Bi<sub>3</sub>InS<sub>6</sub> (R-3m), R-3m configuration, 17% heteroatomic pairs by rev-vdW-DF2 => volume 25.2 Å³ per atom